Simulation summary

r²SCAN+DMFT at 600 K with a fixed double counting, paramagnetic run on Co5Cu3Be6 (space group P4/mmm, no. 123), double counting: fixed, bands: r2scan, kelvin: 600 finished: charge gap of the paramagnetic DMFT solution = 0.0 eV, maximum persistent local moment μ_loc (one Cartesian component, paramagnetic DMFT) = 0.92 μ_B, largest instantaneous local magnetic moment along one axis from DMFT = 1.58 μ_B
r²SCAN+DMFT at 600 K, paramagnetic run on KCo4O8 (space group I4/m, no. 87), double counting: following, bands: r2scan, kelvin: 600 finished: charge gap of the paramagnetic DMFT solution = 0.0 eV, local magnetic moment at long times in dynamical mean-field theory = 0.45 μ_B, equal-time local moment from DMFT = 1.37 μ_B
r²SCAN+DMFT at 600 K with a fixed double counting, paramagnetic run on TaNb3Mn8AlSn3 (space group Pm-3m, no. 221), double counting: fixed, bands: r2scan, kelvin: 600 finished: charge gap of the paramagnetic DMFT solution = 0.0 eV, maximum persistent local moment μ_loc (one Cartesian component, paramagnetic DMFT) = 0.99 μ_B, largest instantaneous local magnetic moment along one axis from DMFT = 2.19 μ_B
PBEsol+DMFT at 600 K with a fixed double counting, paramagnetic run on RuOs2O6 (space group P42/mnm), double counting: fixed, bands: pbesol, kelvin: 600 finished: charge gap of the paramagnetic DMFT solution = 0.0 eV, correlation-induced mass enhancement calculated with DMFT = 1.08, DMFT electronic specific heat coefficient per formula unit = 16.6 mJ/(mol K²), maximum persistent local moment μ_loc (one Cartesian component, paramagnetic DMFT) = 0.27 μ_B, largest instantaneous local magnetic moment along one axis from DMFT = 1.44 μ_B
r²SCAN+DMFT at 600 K with a fixed double counting, paramagnetic run on CoPd5Ge3 (space group Amm2, no. 38), double counting: fixed, bands: r2scan, kelvin: 600 finished: charge gap of the paramagnetic DMFT solution = 0.0 eV, correlation-induced mass enhancement calculated with DMFT = 1.43, DMFT electronic specific heat coefficient per formula unit = 14.8 mJ/(mol K²), maximum persistent local moment μ_loc (one Cartesian component, paramagnetic DMFT) = 0.47 μ_B, largest instantaneous local magnetic moment along one axis from DMFT = 1.45 μ_B
r²SCAN+DMFT at 600 K with a fixed double counting, paramagnetic run on LuMnC2 (space group P63/mmc, no. 194), double counting: fixed, bands: r2scan, kelvin: 600 finished: charge gap of the paramagnetic DMFT solution = 0.0 eV, maximum persistent local moment μ_loc (one Cartesian component, paramagnetic DMFT) = 1.10 μ_B, largest instantaneous local magnetic moment along one axis from DMFT = 2.19 μ_B
PBEsol+DMFT at 600 K with a fixed double counting, paramagnetic run on Sc3NbO (space group Pm-3m, no. 221) finished: charge gap of the paramagnetic DMFT solution = 0.0 eV, correlation-induced mass enhancement calculated with DMFT = 1.11, DMFT electronic specific heat coefficient per formula unit = 19.6 mJ/(mol K²), equal-time local moment from DMFT = 1.85 μ_B, local magnetic moment at long times in dynamical mean-field theory = 0.40 μ_B
PBEsol+DMFT at 600 K with a fixed double counting, paramagnetic run on Y3Fe4Ni2Ge6 (space group I4/mmm), double counting: fixed, bands: pbesol, kelvin: 600 finished: charge gap of the paramagnetic DMFT solution = 0.0 eV, correlation-induced mass enhancement calculated with DMFT = 2.98, DMFT electronic specific heat coefficient per formula unit = 146.1 mJ/(mol K²), maximum persistent local moment μ_loc (one Cartesian component, paramagnetic DMFT) = 1.62 μ_B, largest instantaneous local magnetic moment along one axis from DMFT = 2.25 μ_B
r²SCAN+DMFT at 600 K with a fixed double counting, paramagnetic run on Ti5B6 (space group Cmmm) finished: charge gap of the paramagnetic DMFT solution = 0.0 eV, correlation-induced mass enhancement calculated with DMFT = 1.14, DMFT electronic specific heat coefficient per formula unit = 10.2 mJ/(mol K²), largest instantaneous local magnetic moment along one axis from DMFT = 1.56 μ_B, maximum persistent local moment μ_loc (one Cartesian component, paramagnetic DMFT) = 0.10 μ_B
PBEsol+DMFT at 600 K with a fixed double counting, paramagnetic run on LaCo14B2 (space group I4/mmm, no. 139), double counting: fixed, bands: pbesol, kelvin: 600 finished: charge gap of the paramagnetic DMFT solution = 0.0 eV, correlation-induced mass enhancement calculated with DMFT = 2.06, DMFT electronic specific heat coefficient per formula unit = 185.1 mJ/(mol K²), maximum persistent local moment μ_loc (one Cartesian component, paramagnetic DMFT) = 0.78 μ_B, largest instantaneous local magnetic moment along one axis from DMFT = 1.63 μ_B
r²SCAN+DMFT at 600 K with a fixed double counting, paramagnetic run on fluorite-type CoSi2 (space group Fm-3m, no. 225) finished: charge gap of the paramagnetic DMFT solution = 0.0 eV, correlation-induced mass enhancement calculated with DMFT = 1.10, largest instantaneous local magnetic moment along one axis from DMFT = 1.24 μ_B, maximum persistent local moment μ_loc (one Cartesian component, paramagnetic DMFT) = 0.00 μ_B
PBEsol+DMFT at 600 K with a fixed double counting, paramagnetic run on Cr8GaGe3C4 (space group P63/mmc, no. 194) finished: charge gap of the paramagnetic DMFT solution = 0.0 eV, correlation-induced mass enhancement calculated with DMFT = 1.70, DMFT electronic specific heat coefficient per formula unit = 63.4 mJ/(mol K²), largest instantaneous local magnetic moment along one axis from DMFT = 2.09 μ_B, maximum persistent local moment μ_loc (one Cartesian component, paramagnetic DMFT) = 0.70 μ_B
r²SCAN+DMFT at 600 K with a fixed double counting, paramagnetic run on Ti5MoC6 (space group C2/m, no. 12) finished: charge gap of the paramagnetic DMFT solution = 0.0 eV, correlation-induced mass enhancement calculated with DMFT = 1.08, largest instantaneous local magnetic moment along one axis from DMFT = 1.72 μ_B, maximum persistent local moment μ_loc (one Cartesian component, paramagnetic DMFT) = 0.12 μ_B
r²SCAN+DMFT at 600 K with a fixed double counting, paramagnetic run on FeCoAl2 (space group P4/mmm), double counting: fixed, bands: r2scan, kelvin: 600 finished: charge gap of the paramagnetic DMFT solution = 0.0 eV, correlation-induced mass enhancement calculated with DMFT = 1.46, DMFT electronic specific heat coefficient per formula unit = 7.8 mJ/(mol K²), maximum persistent local moment μ_loc (one Cartesian component, paramagnetic DMFT) = 0.34 μ_B, largest instantaneous local magnetic moment along one axis from DMFT = 1.59 μ_B
r²SCAN+DMFT at 600 K with a fixed double counting, paramagnetic run on MgFeGe (space group P4/nmm), double counting: fixed, bands: r2scan, kelvin: 600 finished: charge gap of the paramagnetic DMFT solution = 0.0 eV
PBEsol+DMFT at 600 K with a fixed double counting, paramagnetic run on alpha-MoGe2 finished: charge gap of the paramagnetic DMFT solution = 0.0 eV, correlation-induced mass enhancement calculated with DMFT = 1.10, DMFT electronic specific heat coefficient per formula unit = 1.1 mJ/(mol K²), largest instantaneous local magnetic moment along one axis from DMFT = 1.72 μ_B, maximum persistent local moment μ_loc (one Cartesian component, paramagnetic DMFT) = 0.00 μ_B; vs measured: MoGe2 (phase not stated): band gap 0 eV (metallic, no gap)
PBEsol+DMFT at 600 K with a fixed double counting, paramagnetic run on Ta4Mn7Si (space group P-3m1, no. 164), double counting: fixed, bands: pbesol, kelvin: 600 finished: charge gap of the paramagnetic DMFT solution = 0.0 eV, correlation-induced mass enhancement calculated with DMFT = 1.76, DMFT electronic specific heat coefficient per formula unit = 63.9 mJ/(mol K²), maximum persistent local moment μ_loc (one Cartesian component, paramagnetic DMFT) = 0.81 μ_B, largest instantaneous local magnetic moment along one axis from DMFT = 2.16 μ_B
PBEsol+DMFT at 600 K with a fixed double counting, paramagnetic run on CoPd7Ga4 (space group Pm), double counting: fixed, bands: pbesol, kelvin: 600 finished: charge gap of the paramagnetic DMFT solution = 0.0 eV, correlation-induced mass enhancement calculated with DMFT = 2.06, DMFT electronic specific heat coefficient per formula unit = 31.2 mJ/(mol K²), maximum persistent local moment μ_loc (one Cartesian component, paramagnetic DMFT) = 1.12 μ_B, largest instantaneous local magnetic moment along one axis from DMFT = 1.69 μ_B
PBEsol+DMFT at 600 K with a fixed double counting, paramagnetic run on La2FeNiSi2 (space group P4/nmm, no. 129), double counting: fixed, kelvin: 600 finished: charge gap of the paramagnetic DMFT solution = 0.0 eV, correlation-induced mass enhancement calculated with DMFT = 1.30, DMFT electronic specific heat coefficient per formula unit = 14.9 mJ/(mol K²), maximum persistent local moment μ_loc (one Cartesian component, paramagnetic DMFT) = 0.60 μ_B, largest instantaneous local magnetic moment along one axis from DMFT = 1.89 μ_B
r²SCAN+DMFT at 600 K, paramagnetic run on Ca2TiVN4 (space group P4mm, no. 99), double counting: following, bands: r2scan, kelvin: 600 finished: charge gap of the paramagnetic DMFT solution = 0.0 eV, maximum persistent local moment μ_loc (one Cartesian component, paramagnetic DMFT) = 0.77 μ_B, largest instantaneous local magnetic moment along one axis from DMFT = 1.66 μ_B
PBEsol+DMFT at 600 K with a fixed double counting, paramagnetic run on NaV3S6 (space group P-1, no. 2), double counting: fixed, bands: pbesol, kelvin: 600 finished: charge gap of the paramagnetic DMFT solution = 0.0 eV, correlation-induced mass enhancement calculated with DMFT = 1.81, DMFT electronic specific heat coefficient per formula unit = 52.1 mJ/(mol K²), maximum persistent local moment μ_loc (one Cartesian component, paramagnetic DMFT) = 0.77 μ_B, largest instantaneous local magnetic moment along one axis from DMFT = 1.95 μ_B
r²SCAN+DMFT at 600 K with a fixed double counting, paramagnetic run on GdFe3Be2 (space group P6/mmm, no. 191), double counting: fixed, bands: r2scan, kelvin: 600 finished: charge gap of the paramagnetic DMFT solution = 0.0 eV, maximum persistent local moment μ_loc (one Cartesian component, paramagnetic DMFT) = 1.10 μ_B, largest instantaneous local magnetic moment along one axis from DMFT = 2.01 μ_B
r²SCAN+DMFT at 600 K with a fixed double counting, paramagnetic run on CuMg4Mo6N12 (space group P312, no. 149), double counting: fixed, bands: r2scan, kelvin: 600 finished: charge gap of the paramagnetic DMFT solution = 0.0 eV, correlation-induced mass enhancement calculated with DMFT = 1.11, DMFT electronic specific heat coefficient per formula unit = 12.0 mJ/(mol K²), maximum persistent local moment μ_loc (one Cartesian component, paramagnetic DMFT) = 0.12 μ_B, largest instantaneous local magnetic moment along one axis from DMFT = 0.68 μ_B
PBEsol+DMFT at 600 K with a fixed double counting, paramagnetic run on Cr4Co4Ga3 (space group I4/mmm, no. 139), double counting: fixed, kelvin: 600 finished: charge gap of the paramagnetic DMFT solution = 0.0 eV, correlation-induced mass enhancement calculated with DMFT = 1.80, DMFT electronic specific heat coefficient per formula unit = 69.5 mJ/(mol K²), local magnetic moment at long times in dynamical mean-field theory = 0.90 μ_B, equal-time local moment from DMFT = 2.23 μ_B